Simulation summary

crystal; case; theory; remark; Marcus barrier for conduction-band electron capture by the 0 charge state [eV]; activation barrier for capture of a hole at charge -1, Marcus model [eV]
zinc-blende GaP; vacant Ga site, spin state with total moment 3 μB for defect charge 0 and 2 μB for defect charge -1; DFT-HSE06; "the spin is unsure; such barriers missed their lab check, and real ones can be far lower"; 2.14; 0.06